In2PAs (Pmn21)
functional: PET-OMAD-S (machine-learned potential)
polycrystalline shear modulus in the Voigt-Reuss-Hill approximation: 27.12 GPa
isotropic Young's modulus in the Voigt–Reuss–Hill (VRH) scheme: 70.52 GPa
VRH Poisson's ratio: 0.300
Vickers hardness H_V from an empirical formula: 4.095 GPa
isotropic aggregate V_P: 4.274 km s⁻¹
transverse acoustic velocity v_T in polycrystalline form: 2.283 km s⁻¹